Compound; Space group; System; Method; Result
BeP2; C2/c; (001) surface, 7.5 Å film; r2SCAN; ionization potential 4.48 eV
Ag7Cu2; R-3; (0001) surface, 13.6 Å film; HISS; density of states N(E) averaged over approximately E_F ± 0.2 eV 0.253 states/eV per atom
Hf5SnSb2; I4/mcm, no. 140; (101) slab, 10.0 Å thick layer; HSE06; work function 3.90 eV
Si5Ge4Sn; C2; Sb substituting for Sn, 25% Sb; HSE06; calculated gap between the highest occupied and lowest unoccupied levels 0.000 eV